When the reaction [C4H7O2]* + Mo(CO)6 → [C4H7O2]Mo(CO)5* + CO at a full inhibitor layer of butanoic acid (bound by nPrCOOH → C4H7O2* + ½ H2; 5.6 per nm²) on bare TiN(100) surface (1.78 nm² supercell) is calculated with r2SCAN+rVV10 (remark: not checked against measurements; from a constrained structure, not a true saddle), the ETS relative to the separated reactants is 5.50 eV and the activation energy from the adsorbed state is 5.98 eV.
We ran ωB97M-V//r2SCAN+rVV10 on the reaction [C6H6N]* + Hf(OiPr)4 → OiPr* + [C6H6N]Hf(OiPr)3 (Hf(OiPr)4 = tetraisopropoxohafnium) at a full inhibitor layer of aniline (bound by aniline + OH* → C6H6N* + H2O; 4.2 per nm²) on amorphous HfO2 with 6.7 OH per nm² (1.19 nm² cell) (remark: not checked against measurements; one patch of a glass that a learned potential made) and found that its E(adsorbed products) − E(separated reactants) is -0.63 eV.
We ran transition-state theory on optB88-vdW//r2SCAN+rVV10 on the reaction [C4H12O3Si]* + Mo(CO)6 → [C4H12O3Si]Mo(CO)5* + CO at a full inhibitor layer of butyltrihydroxysilane (bound by Si(nBu)(OH)3 → SiC4H11O3* + ½ H2; 5.2 per nm²) on clean molybdenum (110) surface (at a gas pressure of 10 Pa, in a 1.54 nm² simulation cell) (remark: not checked against measurements; from a constrained structure, not a true saddle; the final products' energy is unknown; the reference layer relaxed to a lower form; with estimated vibrations) and found that its log10 of the net rate per site in s⁻¹ at 150 °C, ignoring competing reactions is -54.7, its log10 of the net rate per site in s⁻¹ at 250 °C, ignoring competing reactions is -44.9 and its log10 of the net rate per site in s⁻¹ at 350 °C, ignoring competing reactions is -38.3.
We ran r2SCAN+rVV10 on the reaction [C6H5N]H* + MoOCl4 → [C6H5N]MoCl4(OH)* at a full inhibitor layer of aniline (bound by aniline → C6H6N* + ½ H2; 2.7 per nm²) on bare W(110) (1.48 nm² cell) and found that its Bader charge on the reacting N atom in the transition state is -1.38 e, its Bader charge on the reacting H atom in the transition state is 0.56 e, its Bader charge on the reacting Mo atom in the transition state is 1.83 e and its Bader charge on the reacting O atom in the transition state is -1.21 e.
When the reaction Hf(NEtMe)4 → C12H31HfN4* + H* (by C-H scission; Hf(NEtMe)4 = tetrakis(ethylmethylamido)hafnium) at a full inhibitor layer of pyridine (bound by pyridine → pyridine*; 2.5 per nm²) on clean ruthenium (0001) surface (at a gas pressure of 10 Pa, in a 1.57 nm² simulation cell) is calculated with transition-state theory on rev-vdW-DF2//r2SCAN+rVV10 (remark: not checked against measurements; the inhibitors move aside, over an unknown barrier; with estimated vibrations), the kB T² d ln k/dT for the reaction from the adsorbed state at 250 °C is 0.93 eV and the lg(k/s⁻¹) for the reaction starting from the adsorbed state, 250 °C is 0.8.
When the reaction [C6H6N]* + HfCl4 → Cl* + [C6H6N]HfCl3 at a full inhibitor layer of aniline (bound by aniline + OH* → C6H6N* + H2O; 4.9 per nm²), less one molecule per cell, on hydroxyl-covered wurtzite ZnO(0001) (bridging OH coverage 5.6 nm⁻²) (1.44 nm² supercell) is calculated with r2SCAN+rVV10 (remark: not checked against measurements; in the adsorbed product the ligand only bridges to the surface; the polar slab has an unscreened field), the E(adsorbed products) − E(separated reactants) is -0.23 eV.
When the reaction N-H* + Mo(PhEt)2 → N-Mo(PhEt)(PhEt·H)* (Mo(PhEt)2 = bis(ethylbenzene)molybdenum) on amorphous Si2N2O with 1.7 NH2, 3.4 OH and 3.4 NH per nm² (1.18 nm² cell, gas at 10 Pa) is calculated with transition-state theory on ωB97M-V//r2SCAN+rVV10 (remark: r2SCAN+rVV10 missed its lab check on sticking probabilities; a lower path may exist; crowded by its periodic images; its edge-sharing tetrahedra may be unusually reactive; one patch of a glass that a learned potential made; the slab has a lower form; with estimated vibrations), the lg(k/s⁻¹) for the reaction starting from the adsorbed state, 250 °C is -13.1.
We ran transition-state theory on optB88-vdW//r2SCAN+rVV10 on the reaction Ru(EtCp)2 → C14H17Ru* + H* (by C-H scission; Ru(EtCp)2 = bis(ethylcyclopentadienyl)ruthenium) at a full inhibitor layer of octylphosphonic acid (bound by OctPO3H2 → PC8H18O3* + ½ H2; 5.4 per nm²) on bare Cu(111) (1.48 nm² cell, gas at 10 Pa) (remark: not checked against measurements; a surface atom is drawn up, over an unknown barrier; from a constrained structure, not a true saddle; the inhibitors move aside, over an unknown barrier; with estimated vibrations) and found that its kB T² d ln k/dT for the reaction from the adsorbed state at 250 °C is 6.42 eV, its lg(k/s⁻¹) for the reaction starting from the adsorbed state, 250 °C is -47.9 and its log10 γ (γ = reaction probability per collision) at 250 °C is -61.1.
When the reaction CCTBA → Co2(CO)5(C6H10)* + CO (CCTBA = dicobalt hexacarbonyl tert-butylacetylene) on methyl-functionalized amorphous SiO₂ (model of SiOCH) with 2.8 Si-CH₃/nm² and 1.4 OH/nm² (1.45 nm² supercell) is calculated with rev-vdW-DF2//r2SCAN+rVV10 (remark: not checked against measurements; one patch of a glass that a learned potential made; the slab may have a lower form), the net reaction energy with reactants and products at infinite separation is 0.95 eV.
We ran transition-state theory on optB88-vdW//r2SCAN+rVV10 on the reaction [C4H9S]* + Ru(EtCp)2 → EtCp* + [C4H9S]Ru(EtCp) (Ru(EtCp)2 = bis(ethylcyclopentadienyl)ruthenium) at a full inhibitor layer of butanethiol (bound by BuSH → C4H9S* + ½ H2; 6.5 per nm²) on bare NiAl(110) surface (at a gas pressure of 10 Pa, in a 0.92 nm² simulation cell) (remark: not checked against measurements; a surface atom is drawn up, over an unknown barrier; an inhibitor lifts off the surface, over an unknown barrier; crowded by its periodic images; from a constrained structure, not a true saddle; the final products' energy is unknown; with estimated vibrations) and found that its log10 of the net rate per site in s⁻¹ at 150 °C, ignoring competing reactions is -41.4, its log10 of the net rate per site in s⁻¹ at 250 °C, ignoring competing reactions is -33.6 and its log10 of the net rate per site in s⁻¹ at 350 °C, ignoring competing reactions is -28.2.
When the reaction [C2H5S2]* + Ru(tmm)(CO)3 → [C2H5S2]Ru(tmm)(CO)2* + CO (Ru(tmm)(CO)3 = tricarbonyl(trimethylenemethane)ruthenium) at a full inhibitor layer of 1,2-ethanedithiol (bound by ethanedithiol + NH2* → C2H5S2* + NH3; 3.4 per nm²), less one molecule per cell, on amorphous Si₃N₄ surface with 4.3 NH₂ nm⁻² and 4.3 NH nm⁻² (1.16 nm² supercell) is calculated with optB88-vdW//r2SCAN+rVV10 (remark: not checked against measurements; an unconfirmed saddle; its edge-sharing tetrahedra may be unusually reactive; one patch of a glass that a learned potential made; the reference layer relaxed to a lower form; the slab has a lower form), the ETS relative to the separated reactants is 0.93 eV.
When the reaction O-H* + Hf(NEtMe)4 → O-Hf(NEtMe)3* + HNEtMe (Hf(NEtMe)4 = tetrakis(ethylmethylamido)hafnium) on Si(100)-(2×1) surface with one OH and one H per dimer and all OH groups aligned on one side of the row (1.18 nm² supercell) is calculated with r2SCAN+rVV10, the d(Hf–O) of the new bond in the product is 1.98 angstrom.
We ran transition-state theory on rev-vdW-DF2//r2SCAN+rVV10 on HfCl4 adsorbed on a full inhibitor layer of (dimethylamino)trimethylsilane (bound by SiMe3(NMe2) + H* → SiC3H9* + C2H7N; 2.8 per nm²) on wz-CoO(0001) with 5.7 bridging OH nm⁻², as a model of the native oxide on cobalt (at a gas pressure of 10 Pa, in a 1.40 nm² simulation cell) (remark: not checked against measurements; this method nearly closes the oxide's gap; with estimated vibrations) and found that its log10 of the equilibrium fractional coverage of the molecular (non-dissociated) precursor state at 250 °C, ignoring its reactions is -10.7.
When the reaction MoOCl4 → MoCl4* + O* on bare Rh(111) (0.99 nm² cell) is calculated with optB88-vdW//r2SCAN+rVV10 (remark: r2SCAN+rVV10 missed its lab check on barriers; a lower path may exist; its electronic state is in doubt; r2SCAN+rVV10's magnetism here may be an artefact), the ETS relative to the separated reactants is -2.36 eV.
When the reaction Si-H* + SiCl4 → Si-Cl* + SiHCl3 on Si₀.₅Ge₀.₅(100)-(2×1) slab with one H adsorbed on each atom of the surface dimers (1.22 nm² supercell) is calculated with ωB97M-V//r2SCAN+rVV10 (remark: not checked against measurements; one random arrangement of the alloy), the E(adsorbed products) − E(separated reactants) is -0.49 eV, the net reaction energy with reactants and products at infinite separation is -0.10 eV and the energy required to desorb the gaseous product is 0.39 eV.
We ran transition-state theory on HSE06-D3(BJ)//r2SCAN+rVV10 on bis(acetylacetonato)dioxomolybdenum adsorbed on a full inhibitor layer of bis(dimethylamino)dimethylsilane (bound by SiMe2(NMe2)2 + H* → SiC4H12N* + C2H7N; 1.8 per nm²), less one molecule per cell, on a-Al₂O₃ with an OH site density of 7.2 sites/nm² (1.11 nm² supercell) (remark: not checked against measurements; crowded by its periodic images; one patch of a glass that a learned potential made; the slab has a lower form; with estimated vibrations) and found that its Arrhenius activation energy for molecular desorption (250 °C) is 1.95 eV, its log10 of the first-order rate constant for molecular desorption in s⁻¹ at 150 °C is -1.8, its log10 of the first-order rate constant for molecular desorption in s⁻¹ at 250 °C is 2.7 and its log10 of the first-order rate constant for molecular desorption in s⁻¹ at 350 °C is 5.7.